Computed values

## Fe5Pt2 (space group C2/m)
r2SCAN results
shear modulus μ: 80 GPa
Young's modulus E: 211 GPa

## Mn-Ni-Zn compound Mn4Ni7Zn (space group P4/mmm)
r2SCAN results
shear modulus μ: 91 GPa
Young's modulus E: 231 GPa

## manganese technetium oxide MnTcO3 (space group R3c)
r2SCAN results
shear modulus μ: 78 GPa
Young's modulus E: 208 GPa

## O1-cobalt dioxide
r2SCAN+U+rVV10 results
shear modulus μ: 43.7 GPa
Young's modulus E: 110 GPa

## Sr4CoPd3 (space group Amm2)
r2SCAN results
shear modulus μ: 20 GPa
Young's modulus E: 50 GPa

## Nb-V-Mn compound Nb4V3Mn11 (space group P-3m1)
r2SCAN results
shear modulus μ: 87 GPa
Young's modulus E: 190 GPa

## MgBe3SiP4 (space group P6_3mc)
r2SCAN results
shear modulus μ: 72 GPa
Young's modulus E: 173 GPa

## Ag2SnTe3 (space group P-3m1)
r2SCAN+rVV10 results
shear modulus μ: 20 GPa
Young's modulus E: 54 GPa

## SbB2O2F5 (space group P-1)
r2SCAN+rVV10 results
shear modulus μ: 12 GPa
Young's modulus E: 30 GPa

## Ti-Mo-Fe compound TiMo2Fe (space group F-43m)
r2SCAN results
shear modulus μ: 74 GPa
Young's modulus E: 196 GPa

## Mn-Cu compound Mn2Cu (space group I4/mmm)
r2SCAN results
shear modulus μ: 61.5 GPa
Young's modulus E: 155 GPa

## thulium copper oxide Tm2CuO4 (space group I4/mmm)
r2SCAN+U results
shear modulus μ: 69 GPa
Young's modulus E: 183 GPa